{"compound": "PtNi7", "space_group": "C2/m", "system": "Pd substituting for Ni (site 4 of 4), 3.57% Pd", "method": "DFT (PBEsol)", "mean density of states in a window of roughly ±0.4 eV centred on E_F [states/eV per atom]": 1.492, "spin polarization P close to the Fermi level [%]": -59.85, "total spin magnetic moment of the cell [Bohr magnetons]": 19.27, "largest atomic spin magnetic moment [Bohr magnetons]": 0.752}
{"compound": "rhombohedral Li2Si", "space_group": "R-3m, No. 166", "method": "LAK", "mean density of states in a window of roughly ±0.4 eV centred on E_F [states/eV per atom]": 0.173}
{"compound": "D022 NbAl3", "method": "DFT (PBEsol)", "mean density of states in a window of roughly ±0.4 eV centred on E_F [states/eV per atom]": 0.156}
{"compound": "orthorhombic PtNi3Si4", "space_group": "Pmc21, No. 26", "system": "neutral Ni-on-Si antisite (NiSi) (site 3 of 4), 32-atom simulation cell", "method": "r2SCAN meta-GGA", "mean density of states in a window of roughly ±0.4 eV centred on E_F [states/eV per atom]": 0.334}
{"compound": "hexagonal Nb5MoN6", "space_group": "P-6m2, No. 187", "method": "revPBE", "mean density of states in a window of roughly ±0.4 eV centred on E_F [states/eV per atom]": 0.281}
{"compound": "tetragonal BaSrNb2O6", "space_group": "P4/mmm, No. 123", "system": "neutral H at an interstitial site (H_i), 30-atom simulation cell", "method": "DFT (PBEsol)", "mean density of states in a window of roughly ±0.4 eV centred on E_F [states/eV per atom]": 0.236}
{"compound": "rhombohedral Ti2CN", "space_group": "R-3m, No. 166", "system": "N-site P (PN), 25% P doping", "method": "DFT-LDA", "mean density of states in a window of roughly ±0.4 eV centred on E_F [states/eV per atom]": 0.354}
{"compound": "Hf8Al3Ga", "space_group": "P422", "method": "RPBE", "mean density of states in a window of roughly ±0.4 eV centred on E_F [states/eV per atom]": 0.966}